Task: estimate the BLYP result for CuPt5 [Cmmm].
Answer: density of states within about 0.2 eV of the Fermi energy 1.167 states/eV per atom

Task: estimate the DFT-LDA result for Ga4HgP4Te [R3m] (remark: doubtful: it includes the strain energy of another functional's geometry).
Answer: E_f -0.3 eV per atom

Task: estimate the HSE06 hybrid DFT result for Hf3N4Se2Zr [Cm].
Answer: average distance from Hf to its 4 nearest neighbors 2.135 angstrom and average distance from Zr to its 4 nearest neighbors 2.146 angstrom

Q: What does AM05 give for BrC4IK2N4 [C2/m] (remark: doubtful)?
A: The hole conductivity effective mass (directional harmonic mean) is 1.971 m₀.